Computed values

At the LDA level, tetragonal Ca2CuO2Cl2 (space group No. 139) (biaxial ε∥ = -1%, (001) plane) shows a density of states N(E) averaged over approximately EF ± 0.2 eV of 0.110 states/eV per atom and an E(ε) − E(0) of 2.547 meV per atom.
At the SevenNet-l3i5 (machine-learned potential) level, orthorhombic ordered Zr0.8Hf0.2O2 (space group No. 71) shows an atomic volume of 11 Å^3/atom.